Simulation summary

compound	space group	method	remark	ω$_{max}$(Γ) [1/cm]
CuMo$_{5}$	Cmmm	EAM (force field)	without LO-TO splitting	279
ordered LaIn$_{0.5}$Al$_{0.5}$	P4/mmm	DFT (r2SCAN)	without LO-TO splitting	197